Formula	Case	Theory	Remark	Result
a-Ga-Zn-O (cation ratio Ga:Zn = 5:1)	hydroxyl's H at interstitial H (charge +1)	LAK on r²SCAN geometries	such values missed their lab check, which had only other elements; a learned potential made the glass; some sites include a lasting rearrangement of the glass	absolute ²H quadrupole coupling constant C_Q, averaged over 33 sites 0.232 MHz; lowest absolute value of C_Q(²H) across 33 sites 0.105 MHz; max abs(C_Q) for ²H over 33 sites 0.295 MHz; 1σ width of the distribution of ²H quadrupolar coupling (C_Q) magnitudes over 33 sites 0.051 MHz; magnitude of the ²H quadrupole coupling constant C_Q (e²qQ/h), mean of 24 sites whose O bonds to 2 Ga 0.229 MHz; ²H C_Q magnitude (mean of the 3 sites on O bonded to 2 Ga and 1 Zn) 0.273 MHz
amorphous Ga-Zn oxide (Ga:Zn = 1:2)	hydroxyl's H at interstitial H (charge -1; with two electrons trapped on metals)	HSE06 on r²SCAN geometries	such values missed their lab check, which had only other elements; a learned potential made the glass; some sites may ionize in a larger cell; some sites aren't minima in HSE06; most sites include a lasting rearrangement of the glass; most sites are probably less stable than at charge +1	²H C_Q magnitude (mean of the 10 sites on O bonded to 1 Ga and 2 Zn) 0.218 MHz; magnitude of the ²H quadrupole coupling constant C_Q (e²qQ/h), mean of 6 sites whose O bonds to 2 Zn 0.274 MHz; magnitude of the ²H quadrupole coupling constant C_Q (e²qQ/h), mean of 8 sites whose O bonds to 3 Zn 0.241 MHz